Task: estimate the r2SCAN+rVV10 result for an Mg_Al–O_N complex at the 180° domain wall lying in the (213̄0) plane of wurtzite AlN (IDB*-type boundary kinked every 2½ cells, advancing by displacement of its kinks, defect in the 0 charge state occupying (0.333, 0.667, 0) and (0.333, 0.667, -0.5) of the non-polar parent structure's cell, 82 Å² of wall per defect).
Answer: shortest bond of O (in its preferred domain) 1.90 Å and Bader charge of O (in its preferred domain) -1.79 e

Task: estimate the r2SCAN+rVV10 result for an Sc_Ga–O_N complex at the 180° domain wall lying in the (213̄0) plane of wurtzite GaN (IDB*-type boundary kinked every 2½ cells, advancing by displacement of its kinks, defect in the +1 charge state occupying (0.333, 0.667, 0) and (-0.333, 0.333, 0) of the non-polar parent structure's cell, 87 Å² of wall per defect).
Answer: shortest bond of O (in its preferred domain) 2.00 Å and Bader charge of O (in its preferred domain) -1.37 e